First-principles data

- FeRhPtCu (F-43m, No. 216): r2SCAN Fe 3d contribution to N(EF) in states per eV per Fe atom 0.19, Rh 4d contribution to N(EF) in states per eV per Rh atom 0.34, Pt 5d contribution to N(EF) in states per eV per Pt atom 0.15, Cu 3d contribution to N(EF) in states per eV per Cu atom 0.16
- MnNi4Ir (Cmmm, No. 65): r2SCAN Mn atomic magnetic moment μ(Mn) 3.47 μ_B, Ir atomic magnetic moment μ(Ir) 0.39 μ_B
- Y2Au3Zn4Al (P-4m2, No. 115): r2SCAN average QTAIM atomic volume of Y 16.1 Å3, average QTAIM atomic volume of Au 26.6 Å3, average QTAIM atomic volume of Zn 16.2 Å3, average QTAIM atomic volume of Al 11.7 Å3
- Sc2PtSi2 (Immm, No. 71): r2SCAN average QTAIM atomic volume of Sc 11.4 Å3, average QTAIM atomic volume of Pt 25.9 Å3, average QTAIM atomic volume of Si 18.3 Å3